DFT results

[r²SCAN] Se₂O₂F₂ in C2 (remark: signs depend on the cell's orientation): second-harmonic coefficient (d16) = -21.7 pm/V, second-harmonic coefficient (d22) = -10.6 pm/V, second-harmonic coefficient (d14) = 4.07 pm/V, second-harmonic coefficient (d23) = 1.12 pm/V
[r2SCAN+rVV10 and HSE06] Cu₂MoO₄(SeO₃) in P2₁/c: electronic permittivity = 3.85, refractive index = 1.96, birefringence = 0.173, reflectance below the gap = 0.106, electronic polarisability = 17.0 Å³ per formula unit, highest polar longitudinal frequency = 961 cm-1
[r²SCAN] RuSi in Immm: plasma energy (a) = 5.3 eV, plasma energy (b) = 4.4 eV, plasma energy (c) = 2.3 eV
[PBEsol+SOC] Cu2GeTe3 in Imm2: superconducting temperature at other mu star (0.10) = 0.00 K, superconducting temperature at other mu star (0.16) = 0.00 K
[PBEsol+SOC] CaPdPb in P6̄2m: resistivity at 300 K = 44.0 μΩ cm
[r2SCAN+SOC] Ba₂YGeS₅ in Cmc2₁ (remark: The undoped crystal's own electrons and holes change the coefficient by 10 μV/K or more up to 10²¹ per cm³ at 300 K, up to 10²¹ at 600 K and up to 10²¹ at 900 K, and the second set's often at heavier doping and lower temperature too. Those values, of which some even have their sign reversed, hang on the overlap, and on giving electrons and holes the same relaxation time. r2SCAN can close a real gap. HSE06 gives these bands no gap): undoped Seebeck coefficient (a, 300 K) = 1 μV/K, undoped Seebeck coefficient (a, 600 K) = 0 μV/K, undoped Seebeck coefficient (a, 900 K) = 0 μV/K, undoped Seebeck coefficient (b, 300 K) = -2 μV/K, undoped Seebeck coefficient (b, 600 K) = -6 μV/K, undoped Seebeck coefficient (b, 900 K) = -12 μV/K
[r2SCAN+SOC] norsethite barium magnesium carbonate in R3̄c, negative charge carriers (e⁻): Seebeck coefficient at 600 K (doping 1e+18 per cm³) = -616 μV/K, Seebeck coefficient at 600 K (doping 1e+19 per cm³) = -419 μV/K, Seebeck coefficient at 600 K (doping 1e+20 per cm³) = -232 μV/K, Seebeck coefficient at 600 K (doping 1e+21 per cm³) = -84 μV/K
[r²SCAN] Na₅Er₄Si₄O₁₆F in I4̄, temperature: 300 K: median free path (heat carriers) = 21 nm, median speed (heat carriers) = 2.9 km/s, median lifetime (heat carriers) = 5.5 ps